Simulation summary

Y2CdP2Br2 (space group No. 160) | DFT-LDA | formation energy: -1.26 eV/atom
copper manganese vanadium selenide (CuMnV2Se7) (space group No. 5) | vdW-DF-C09 (remark: doubtful: it includes the strain energy of another functional's geometry) | formation energy: -0.24 eV/atom
hafnium tungsten silicide (HfWSi4) (space group No. 22) | DFT-LDA | formation energy: -0.46 eV/atom
lead vanadium sulfide (PbVS3) (space group No. 194) | DFT-LDA (remark: doubtful: it includes the strain energy of another functional's geometry) | formation energy: -0.78 eV/atom
Zn2SSe (space group P3m1) | BLYP | formation energy: -0.84 eV/atom
strontium titanium niobium oxide (Sr3Ti2NbO9) (space group No. 123) | DFT (PBE) | formation energy: -3.06 eV/atom
Ru3IrO8 (space group C2/m) | revTPSS (remark: doubtful: it includes the strain energy of another functional's geometry) | formation energy: -0.89 eV/atom
VAsH (space group No. 156) | PBE+D3(BJ) | formation energy: 0.02 eV/atom
NiTeO4 (space group No. 14) | PBE+U | formation energy: -1.42 eV/atom
Li3Al (space group I4/mmm) | revTPSS (remark: doubtful: it includes the strain energy of another functional's geometry) | formation energy: -0.07 eV/atom
Ti4AlN3 (space group P63/mmc) | PET-OMat-S (machine-learned potential) | formation energy: -1.50 eV/atom
BaSrDyTaO6 (space group No. 216) | DFT (PBE) | formation energy: -3.09 eV/atom
chromium iron palladium phosphide (CrFePd2P2) (space group No. 189) | PET-OMat-S (machine-learned potential) | formation energy: -0.29 eV/atom
WC-type MoN (space group No. 187) | PET-OMAD-S (machine-learned potential) (remark: doubtful: it includes the strain energy of another functional's geometry) | formation energy: -0.53 eV/atom [observed: MoN (phase not stated): formation enthalpy -17 kcal/mol]
barium chromium aluminum oxide (BaCr2Al2O7) (space group No. 63) | PBE+U | formation energy: -2.59 eV/atom
yttrium indium gallium oxide (YInGa2O6) (space group No. 146) | WC (remark: doubtful: it includes the strain energy of another functional's geometry) | formation energy: -2.22 eV/atom
alpha-TiPd | PET-MAD-S 1.6 (machine-learned potential) | formation energy: -0.56 eV/atom
Al6PAs5 (space group Pm) | PET-OMat-S (machine-learned potential) | formation energy: -0.50 eV/atom
ordered CdS0.75Se0.25 (space group No. 156) | PET-OMAD-S (machine-learned potential) | formation energy: -0.61 eV/atom
W2CSi (space group No. 187) | r2SCAN meta-GGA | formation energy: 0.02 eV/atom
Ag2In (space group P63/mmc) | rev-vdW-DF2 | formation energy: 0.00 eV/atom
Y2AlN3 (space group C2/m) | DFT (PBE) | formation energy: -1.24 eV/atom
yttrium aluminum gallium nitride (YAlGa2N4) (space group No. 160) | PET-MAD-S 1.6 (machine-learned potential) | formation energy: -0.83 eV/atom
magnesium tin oxide (MgSnO2) (space group No. 99) | MACE-MPA-0 (machine-learned potential) (remark: doubtful: it includes the strain energy of another functional's geometry) | formation energy: -1.89 eV/atom